With hybrid DFT (HSE06), we obtain for an O vacancy with added 2 H near the interface of amorphous Al2O3 on β-Ga2O3(-201) (1.1 Å into the β-Ga2O3 from interface 1) (remark: one site in one model) a net spin moment (charge state +2) of 0.00 μB. With hybrid DFT (HSE06), we obtain for an O vacancy near the interface of monoclinic ZrO2(001) on amorphous SiO2 (2-coordinated site (all Si) in amorphous SiO2, 4.9 Å away from interface 1) (remark: one site in one model) a net spin moment (charge state +1) of 1 μB, a shortest distance across the vacancy, Si-Si (charge state +1) of 3.18 Å and a largest Hirshfeld spin of one atom, on Si (charge state +1) of 0.36 μB. Calculations on one H atom on free-standing monolayer h-BN with a divacancy (where it lands) with RPBE-D3(0) on r²SCAN+rVV10 geometries yield a net spin moment of 1 μB. Calculations on O vacancy with 2 added H atoms near the amorphous Al2O3/amorphous InGa3Zn2O8 interface (a-Al2O3 side of interface 1, d = 0.7 Å) with hybrid DFT (HSE06) (remark: one site in one model; the passivant doesn't stay bonded at the defect) yield a net spin moment (charge state +4) of 0.00 μB. Calculations on an N dangling bond (backed by two Si) near the interface of Si2N2O on Si(001) (4.6 Å into the amorphous Si2N2O from interface 1) with hybrid DFT (HSE06) (remark: one site in one model) yield a net spin moment (charge state -1) of 0.00 μB, a length of the N atom's shortest bond, to Si (charge state -1) of 1.631 Å and an intrinsic atomic orbital (IAO) charge of the N atom (charge state -1) of -1.20 e. With hybrid DFT (HSE06), we obtain for substitutional defect C_Se in an unsupported 1T-SnSe2 sheet one monolayer thick (remark: the same atoms are lower as another defect; such sites, shapes and spins missed their lab check) a net spin moment (charge +2) of 0.0 μB, a distance from the C atom to its nearest neighbour, Se (charge +2) of 1.97 Å, a Bader charge of the C atom (charge +2) of -0.97 e, a net spin moment (charge +1) of 1 μB, a distance from the C atom to its nearest neighbour, Se (charge +1) of 1.85 Å and a Bader charge of the C atom (charge +1) of -0.97 e. Calculations on a near-interface N-Ga3 dangling bond for Al2SiO5 on GaN(0001) (1.2 Å inside GaN from interface 2, Al2SiO5/GaN on the (000-1) N face) with hybrid DFT (HSE06) (remark: one site in one model) yield a net spin moment (charge state -1) of 0.00 μB, a length of the N atom's shortest bond, to Ga (charge state -1) of 1.851 Å and an intrinsic atomic orbital (IAO) charge of the N atom (charge state -1) of -0.92 e. With hybrid DFT (HSE06), we obtain for defect complex of an oxygen vacancy and an added hydrogen atom near the a-SiO2/a-InGaZnO4 heterointerface (a-InGaZnO4 side of interface 2, d = 6.3 Å) (remark: one site in one model) a net spin moment (charge state +1) of 0.00 μB, a length of the H atom's shortest bond, to Zn (charge state +1) of 1.675 Å and an intrinsic atomic orbital (IAO) charge of the H atom (charge state +1) of -0.41 e. Calculations on interstitial C near the interface of SiO2 with the polar 4H-SiC faces, (0001) and (000-1) (0.5 Å into the 4H-SiC from interface 1, the Si face, (0001), of 4H-SiC against SiO2, bonded to 2 C + 1 Si at charge +2, bonded to 1 C + 3 Si at charge -2) with hybrid DFT (HSE06) (remark: one site in one model) yield a net spin moment (charge state +2) of 0.00 μB, a length of the C atom's shortest bond, to C (charge state +2) of 1.47 Å and an intrinsic atomic orbital (IAO) charge of the C atom (charge state +2) of -0.10 e. With hybrid DFT (HSE06), we obtain for Al-site In near the a-Al2O3/a-InGaZnO4 interface (4-coordinated site (all O) in amorphous Al2O3, 1.4 Å away from interface 1) (remark: one site in one model) a net spin moment (charge state 0) of 0.00 μB, a length of the In atom's shortest bond, to O (charge state 0) of 1.996 Å and an intrinsic atomic orbital (IAO) charge of the In atom (charge state 0) of 1.35 e. With hybrid DFT (HSE06), we obtain for interstitial Cr inside the layer in free-standing monolayer 2H-WS2 (remark: the same atoms are lower as another defect; may be a broken-symmetry spin state; such sites, shapes and spins missed their lab check) a net spin moment (charge +1) of 1 μB, a net spin moment (charge 0) of 0.0 μB and a net spin moment (charge -1) of 1 μB. With hybrid DFT (HSE06), we obtain for a vacancy of W in free-standing monolayer WSe2 (2H) under 2% biaxial tension (remark: the spin is unsure; such sites, shapes and spins missed their lab check) a net spin moment (charge +1) of 1 μB, a net spin moment (charge -1) of 1 μB and a net spin moment (charge -2) of 2 μB. With hybrid DFT (HSE06), we obtain for an interstitial O atom near the interface of a Si4O5N2 layer on Si(001) (5.0 Å into the amorphous Si4O5N2 from interface 2, bonded to 1 N + 1 Si at charge 0, bonded to 2 Si at charge -2) (remark: one site in one model) a net spin moment (charge state 0) of 0.00 μB, a length of the O atom's shortest bond, to N (charge state 0) of 1.434 Å and an intrinsic atomic orbital (IAO) charge of the O atom (charge state 0) of -0.59 e. Calculations on N vacancy close to the GaN(0001)/Al2O3 interface (4.1 Å into the GaN from interface 1 (Ga-face (0001) GaN against Al2O3), site bonded to 4 Ga) with hybrid DFT (HSE06) (remark: one site in one model) yield a net spin moment (charge state +3) of 0.00 μB and a shortest distance across the vacancy, Ga-Ga (charge state +3) of 3.92 Å. With hybrid DFT (HSE06), we obtain for a Ge dangling bond back-bonded to three Ge atoms near the Al2O3/Ge(001) interface (depth 0.5 Å in the Ge, lower (001) face against Al2O3, interface 2) (remark: one site in one model) a net spin moment (charge state 0) of 1 μB, a length of the Ge atom's shortest bond, to Ge (charge state 0) of 2.45 Å, an intrinsic atomic orbital (IAO) charge of the Ge atom (charge state 0) of 0.14 e and a largest Hirshfeld spin of one atom, on Ge (charge state 0) of 0.47 μB. Calculations on an As dangling bond (backed by one As, one Ga and one In) near the interface of Al2O3 on As-terminated In0.5Ga0.5As(001) (1.3 Å into the In0.5Ga0.5As from interface 2, the lower As-terminated (001) face of In0.5Ga0.5As against Al2O3) with hybrid DFT (HSE06) (remark: one site in one model) yield a net spin moment (charge state -1) of 0.00 μB, a length of the As atom's shortest bond, to Ga (charge state -1) of 2.493 Å and an intrinsic atomic orbital (IAO) charge of the As atom (charge state -1) of -0.14 e.